Simulation summary

DFT-r2SCAN run on Ba2PmSbO6 (Fm-3m) finished: mean Bader atomic volume of barium = 23.7 Å^3, mean Bader atomic volume of promethium = 14.9 Å^3, mean Bader atomic volume of antimony = 8.7 Å^3, mean Bader atomic volume of oxygen = 14.4 Å^3